First-principles data

Within PBEsol, MgLaYO4 [I4mm] is found to have a formation energy of -3.24 eV/atom.
BaCaSn2O6 [Pm] was studied in MACE-MPA-0 (machine-learned potential), where its formation energy equals -2.29 eV/atom.